First-principles data

Task: estimate the PET-OMat-S (machine-learned potential) result for Ta₃Nb₄W (space group Pmmm).
Answer: volume 18.0 Å³/atom

Q: What does AM05 give for the (112̄0) surface plane of PtAgCu₃ (space group R3m) (6.8 Å film) (remark: doubtful)?
A: The density of states within about 0.2 eV of the Fermi level is 0.471 states/eV per atom.

Task: estimate the PBE result for TiCo (space group P4/mmm).
Answer: volume 13.2 Å³/atom

Q: What does PBE give for a neutral Ge vacancy in a sheet of GeBi2Te4 (under +1% of biaxial strain in its plane, 28-atom cell, from the pure elements) (remark: doubtful: it includes the strain energy of another functional's geometry)?
A: The formation energy is 1.52 eV.

Q: What does LAK give for a 2D form of Ti₂SSe₃?
A: The work function is 5.32 eV.

Q: What does r2SCAN give for a neutral indium vacancy defect (site 4 of 4) in In₄GaAs₂Sb₃ (space group Cm) (30-atom cell)?
A: The mean outward shift of the defect site's first shell of neighbours is -0.441 Å and the largest shift of a host atom is 0.586 Å.

Q: What does HSE06@PBE give for AlBN₂ (space group Cm)?
A: The calculated smallest direct gap is 4.838 eV.

Task: estimate the r2SCAN+D3(BJ) result for a niobium dopant on a hafnium site in HfTiZr₂O₈ (space group I4̄2m) (1 in 5).
Answer: net spin moment of the cell 1 μB and largest spin moment on one atom 0.531 μB

Task: estimate the SevenNet-l3i5 (machine-learned potential) result for In₅GaPSb₄As (space group Cm).
Answer: volume 32.4 Å³/atom

Q: What does HSE06 give for alpha-trititanium pentoxide?
A: The largest spin moment on one atom is 0.641 μB.

Task: estimate the PBEsol result for a (111)-cut slab of copper (about 8 Å thick, with Fe for the outermost Cu).
Answer: calculated band gap 0.00 eV

Q: What does r2SCAN+D3(BJ) give for Se3S5 (space group Cm) (remark: doubtful: it includes the strain energy of another functional's geometry)?
A: The energy of mixing from Se and S in the Pbam structure is 20.70 meV/atom.

Q: What does r2SCAN give for a silicon dopant on an arsenic site (next to 4 In) in In₅AlP₄As₂ (space group P3m1) (1 in 8) (remark: doubtful: the moment doesn't fit the electron count, so bands are partly filled on this k-mesh)?
A: The net spin moment of the cell is 0.556 μB and the largest spin moment on one atom is 0.080 μB.

Q: What does LDA give for B1 indium nitride (remark: doubtful)?
A: The density of states within about 0.2 eV of the Fermi level is 0.018 states/eV per atom.

Task: estimate the PBE result for NiPt₂Pd₃Si₃ (space group Amm2).
Answer: formation energy -0.62 eV/atom

Q: What does PBE0@PBE give for InAlO₃ (space group P6₃/mmc)?
A: The calculated widest gap near the Fermi level is 4.734 eV and the calculated gap between filled and empty levels is 4.734 eV.